DFT results

Calculations on the removal of one surface atom as GeH2(g) on dimer-reconstructed Ge(100)-(2×1) surface, each dimer atom capped by one H, after uptake of 1.6 HCl nm⁻² (surface area of 1.28 nm² per cell) with RPBE//r²SCAN+rVV10 (remark: not checked against measurements; a rebuilt layer, which a real surface needn't reach; an upper bound) yield a removal energy at the easiest site found, with any ligands taken from the surface of 2.67 eV.
Calculations on the removal of one surface atom as SiH4(g) on Si₀.₅Ge₀.₅(100) with the buckled-dimer p(2×2) reconstruction, originally bare, with an adsorbed H density of 3.3 atoms nm⁻² (surface area of 1.23 nm² per cell) with RPBE//r²SCAN+rVV10 (remark: not checked against measurements; an upper bound; one random arrangement of the alloy) yield a removal energy at the easiest site found, with any ligands taken from the surface of 3.31 eV.
With RPBE//r²SCAN+rVV10, we obtain for the removal of one surface atom as Ta(g) on initially unpassivated tantalum (110) surface with oxygen adsorbed to an areal density of 3.3 atoms/nm² (surface area of 0.92 nm² per cell) (remark: not checked against measurements; an upper bound) a removal energy at the easiest site found, with any ligands taken from the surface of 8.70 eV.
With RPBE//r²SCAN+rVV10, we obtain for the removal of one surface atom as SiF(g) on initially clean Si(111)-(2×2) adatom–rest-atom surface after adsorption of 2.6 F atoms per nm² (surface area of 1.53 nm² per cell) (remark: not checked against measurements; a rebuilt layer, which a real surface needn't reach; an upper bound) a removal energy at the easiest site found, with any ligands taken from the surface of 4.30 eV.
With r²SCAN+rVV10, we obtain for the removal of one surface atom as CCl(g) on diamond(100)-(2×1), with one H on each dimer atom, after replacing 4.0 H per nm² by Cl (surface area of 1.01 nm² per cell) (remark: not checked against measurements; an upper bound) a removal energy at the easiest site found, with any ligands taken from the surface of 9.31 eV.
Calculations on the removal of one surface atom as Nb(g) on initially unpassivated niobium (110) surface with nitrogen adsorbed to an areal density of 6.5 atoms/nm² (surface area of 0.92 nm² per cell) with rev-vdW-DF2//r²SCAN+rVV10 (remark: not checked against measurements; a rebuilt layer, which a real surface needn't reach; an upper bound) yield a removal energy at the easiest site found, with any ligands taken from the surface of 8.92 eV.
Calculations on the removal of one surface atom as CI4(g) on H-terminated 4H-SiC(0001) (one H per top Si) with 6.1 H per nm² replaced by I (surface area of 0.98 nm² per cell) with HSE06//r²SCAN+rVV10 (remark: not checked against measurements; an upper bound; on the hexagonally stacked one of this polytype's two terraces) yield a removal energy at the easiest site found, with any ligands taken from the surface of 11.49 eV.
With r²SCAN+rVV10, we obtain for the removal of one surface atom as GaF3(g) on GaN(0001), with NH2 on three in four of the top Ga atoms and NH3 on the rest, after adsorbing 5.7 HF per nm² (1.05 nm² cell) (remark: not checked against measurements; an upper bound; the polar slab has an unscreened field) a removal energy at the easiest site found, with any ligands taken from the surface of 5.30 eV.
With RPBE//r²SCAN+rVV10, we obtain for the removal of one surface atom as GaH2(g) on H adsorbed on clean GaAs(110), coverage 11.8 nm⁻² (surface area of 1.35 nm² per cell) (remark: not checked against measurements; a rebuilt layer, which a real surface needn't reach; an upper bound) a removal energy at the easiest site found, with any ligands taken from the surface of 2.81 eV.
Calculations on the removal of one surface atom as InBr3(g) on initially bare amorphous InGaZnO4, after adsorbing 6.0 HBr per nm² (1.16 nm² cell) with rev-vdW-DF2//r²SCAN+rVV10 (remark: not checked against measurements; a rebuilt layer, which a real surface needn't reach; an upper bound; one patch of a glass that a learned potential made) yield a removal energy at the easiest site found, with any ligands taken from the surface of 3.98 eV.
Calculations on the removal of one surface atom as RuF3(g) on initially unpassivated ruthenium (101̄0) surface with fluorine adsorbed to an areal density of 17.4 atoms/nm² (surface area of 0.92 nm² per cell) with RPBE//r²SCAN+rVV10 (remark: not checked against measurements; a rebuilt layer, which a real surface needn't reach; an upper bound; its electronic state is in doubt; r2SCAN+rVV10's magnetism here may be an artefact) yield a removal energy at the easiest site found, with any ligands taken from the surface of 1.38 eV.
With RPBE//r²SCAN+rVV10, we obtain for the removal of one surface atom as TiCl4(g) on initially clean TiO₂-ended tetragonal SrTiO₃(001) slab in which 7.4 O nm⁻² have each been replaced by 2 Cl (surface area of 1.21 nm² per cell) (remark: not checked against measurements; a rebuilt layer, which a real surface needn't reach; an upper bound) a removal energy at the easiest site found, with any ligands taken from the surface of 0.25 eV.